Calculated properties

At the r2SCAN meta-GGA level, YMgAu4Ga2 (R-3m) shows an electrons per atom (filled shells, Y 4d) of 2.1, a band centre from the Fermi level (filled shells, Y 4d) of -2.81 eV, an electrons per atom (filled shells, Au 5d) of 9.7, a band centre from the Fermi level (filled shells, Au 5d) of -5.12 eV, an electrons per atom (filled shells, Ga 4s) of 1.4 and a band centre from the Fermi level (filled shells, Ga 4s) of -6.58 eV. According to r2SCAN meta-GGA, Ca2NiPt4Sn3 (P-4m2) has an electrons per atom (filled shells, Sn 5p) of 3.0 and a band centre from the Fermi level (filled shells, Sn 5p) of -3.71 eV. At the r2SCAN+U level, Mn7PrO12 (R-3, no. 148) shows an electrons per atom (filled shells, Pr 5d) of 1.2, a band centre from the Fermi level (filled shells, Pr 5d) of -4.73 eV, an electrons per atom (filled shells, Mn 3d) of 4.9, a band centre from the Fermi level (filled shells, Mn 3d) of -4.69 eV, an electrons per atom (filled shells, O 2p) of 5.1 and a band centre from the Fermi level (filled shells, O 2p) of -4.51 eV. At the r2SCAN meta-GGA level, Sn2Al2KRb (P4mm, no. 99) shows an electrons per atom (filled shells, Rb 4p) of 6.0, a band centre from the Fermi level (filled shells, Rb 4p) of -12.54 eV, an electrons per atom (filled shells, K 3p) of 6.0, a band centre from the Fermi level (filled shells, K 3p) of -15.40 eV, an electrons per atom (filled shells, Al 3p) of 1.9 and a band centre from the Fermi level (filled shells, Al 3p) of -3.69 eV.